DFT results

DFT-PBEsol gives NaClF6 (R-3, no. 148) (remark: doubtful) a mean electron mass of 1.83 m_e. DFT-PBEsol predicts that RbLiSe (P4/nmm, no. 129) (-2.4% strain applied along the [100] axis) has a volume of 25.5 Å³/atom. DFT-HSE06 gives HgIn4P4Te (R3m, no. 160) a calculated band gap of 0.33 eV. DFT-HSE06 predicts that GaAl2As3 (P3m1, no. 156) (+3.6% biaxial (0001) strain at constant perpendicular cell length) has a mean electron mass of 0.09 m_e. DFT (LDA) predicts that MoSi2-type Cr2Al has a volume of 11.9 Å³/atom. DFT-PBEsol gives Ca3Zn2Ga (P-3m1, no. 164) a volume of 23.6 Å³/atom. DFT-r2SCAN gives TiMo3 (Immm, no. 71) a volume of 15.7 Å³/atom. SCAN0 predicts that RaSb2O6 (P-31m, no. 162) ((0001) plane strained biaxially by +1.5%) has a calculated band gap of 5.31 eV. DFT-PBEsol gives Ta4Fe2NiPtSn4 (I-4) an energy of formation of -0.31 eV/atom. DFT-r2SCAN predicts that SrAu4Sn (F-43m, no. 216) has a volume of 21.5 Å³/atom. MACE-MPA-0 (machine-learned potential) gives La2FeRhGe4 (Amm2, no. 38) an energy of formation of -0.69 eV/atom. vdW-DF3-opt2 predicts that C12H10Cl2CdN2O4 (P-1, no. 2) has a mean electron mass of 5.97 m_e. rVV10 predicts that C8H8BrNSe2 (P21, no. 4) has a density of 2.335 g/cm³, a mean distance to the nearest neighbour of 1.263 Å, a lattice constant a of 3.988 Å, a lattice constant b of 9.775 Å, a lattice constant c of 12.99 Å and a β of the conventional cell of 91.83 °. DFT-PBEsol predicts that IrMoO5 (Pmma, no. 51) (remark: without LO-TO splitting) has a top optical phonon of 842 cm-1. DFT-HSE06 predicts that CsNiRhCl6 (P-31m) (+3% shear strain between [11-20] and [1-100]) has a calculated band gap of 0.00 eV. DFT-r2SCAN gives InGa2AlP4 (P-42m) an energy of formation of -0.52 eV/atom. r2SCAN+rVV10 gives WOBr4 (tungsten(VI) oxytetrabromide) (I4, no. 79) ((001) plane strained biaxially by -2.25%) a hole mass (harmonic mean over directions) of 0.762 m_e, an energy relative to the unstrained cell of 3.217 meV/atom and a mean in-plane stress, positive in tension of -0.862 GPa. MS-B86bl gives Cu2CrGeSe4 (I-42m) a density of states within about 0.2 eV of the Fermi level of 0.231 states/eV per atom, a spin polarisation near the Fermi level of 99.98 % and a largest spin moment on one atom of 3.759 μB. PET-OMat-S (machine-learned potential) gives TiCo4Al3 (P4/mmm, no. 123) (remark: without LO-TO splitting) a top optical phonon of 390 cm-1. PET-OMat-S (machine-learned potential) gives Pd2CdAuZn (Cmcm, no. 63) a lowest optical phonon at the zone centre (negative if imaginary) of 50.91 cm⁻¹. DFT-r2SCAN gives a sheet of CdI2 a mean distance to the nearest neighbour of 3.015 Å, a height between the outermost atoms of 3.434 Å, a lattice constant a of 4.292 Å and a mean distance from the I site to its 3 nearest neighbours of 3.015 Å. DFT-HSE06 gives K5AgO2Se (P4/mmm, no. 123) (+1% strain applied along the [001] axis) a calculated band gap of 2.76 eV. vdW-DF-C09 gives HgSnN2 (I-42d, no. 122) a volume of 16.2 Å³/atom. SevenNet-0 (machine-learned potential) gives CuCr2SnO6 (R3) a shear modulus (Hill average) of 52.35 GPa, a Young's modulus (Hill average) of 138.5 GPa, an elastic constant C11 of 232.7 GPa, an elastic constant C12 of 128.8 GPa, an elastic constant C13 of 81.48 GPa and an elastic constant C33 of 161.3 GPa.